First-principles data

Within RPBE on rescaled PBEsol geometries, the (6 5 -1) face of NiAl (space group #221) (unreconstructed (110) vicinal) (remark: not checked against measurements) is found to have a work function of 4.53 eV.
a CuAl2(310) slab (space group #140) (outer planes as cut: Al/Al/Al/Al at depths of 0.0/0.1/1.3/1.4 Å, axes: 6.0 × 6.0 × 4.9 Å) was studied in RPBE//rev-vdW-DF2 (remark: not checked against measurements), where its work function equals 3.86 eV.
Experimentally, ZrAl3 (phase not stated) has a work function of 3.31 eV (1400 K, approximate). Within optB88-vdW//rev-vdW-DF2, a ZrAl3(001) slab (space group #139) (outer planes as cut: Al2/Zr/Al/Al2 at depths of 0.0/2.1/2.2/4.3 Å, axes: 4.0 × 4.0 × 17.3 Å) (remark: not checked against measurements) is found to have a work function of 4.43 eV.
In the lab, Al (α-Al, fcc, Fm-3m) shows a work function of 4.28 eV. The (557) surface of Al (space group Fm-3m) (unreconstructed, vicinal to (111)) was studied in RPBE on rescaled PBEsol geometries (remark: not checked against measurements), where its work function equals 4.05 eV.
Experimentally, MoSi2 (I4/mmm) has a work function of 4.73 eV. Within r2SCAN+rVV10//rev-vdW-DF2, a MoSi2(112) slab (space group #139) (outer planes as cut: Si/Mo/Si/Si at depths of 0.0/0.6/1.3/2.0 Å, axes: 3.2 × 3.2 × 7.9 Å) (remark: not checked against measurements) is found to have a work function of 4.86 eV.
In the lab, TiN (Fm-3m) shows a work function of 3.75 eV. Within LDA on rescaled PBEsol geometries, a TiN(153) slab (space group #225) (unreconstructed, vicinal to N-ended (111), second lowest-energy edge termination in PBEsol at midway chemical potentials, whose least coordinated atom is N with 2 neighbours, stoichiometric) (remark: not checked against measurements) is found to have a work function of 6.20 eV.
a CoSi2(553) slab (fluorite structure, unreconstructed, vicinal to (111), terraces terminated by a complete Si-Co-Si trilayer, second most stable edge termination in PBEsol at mid-range chemical potentials, lowest-coordinated atom 4-fold Si, Si excess of 1 per period relative to bulk plus terraces) was studied in LDA on rescaled PBEsol geometries (remark: not checked against measurements), where its work function equals 5.29 eV.
a Rh2Si(101) slab (space group #62) (outer planes as cut: Si/Rh/Rh/Si at depths of 0.0/0.4/1.2/1.5 Å, axes: 5.5 × 3.9 × 7.4 Å) was studied in rev-vdW-DF2 (remark: not checked against measurements), where its work function equals 4.81 eV.